| Compound | Space group | Case | Theory | Computed Eg [eV] |
|---|---|---|---|---|
| Ba4C2N4Br2ICl | P1, triclinic | - | DD-r2SCANH | 6.08 |
| ErSCl | Pmmn, orthorhombic | 2D form, 1 monolayer | HSE06+D3(BJ) | 3.64 |
| RhPt4 | R-3m | - | HSE06 | 0.00 |
| V2Co2Au | P4/mbm | (100) surface, 6.8 Å film | PBEsol | 0.00 |
| Ti2MoCu | P4/mmm, tetragonal | - | HSE06 | 0.00 |
| (11-20) KBiTe2 surface | R-3m, rhombohedral | 4.5 Å thick film | HSE12 | 2.47 |
| NiSeS | R-3m, rhombohedral | 2D form, 1 monolayer | PBEsol+DMFT | 0.00 |
| (100) ordered AlP0.5As0.5 surface | Pca2_1, orthorhombic | 10.2 Å thick film | r2SCAN | 1.72 |
| Zr3TiVAg | I4/mmm, tetragonal | - | LDA | 0.00 |
| Pd6AuZn2 | - | (010) film, about 11 Å thick ({001} on the underlying tetragonal axes) | HISS | 0.00 |
| (110) Lu2Zr2O7 surface | C2/m, monoclinic | 10.9 Å thick film | LDA | 3.33 |
| (001) Ta2Pt4Ni3 surface | C2/m, monoclinic | 7.5 Å thick film | HSE06 | 0.00 |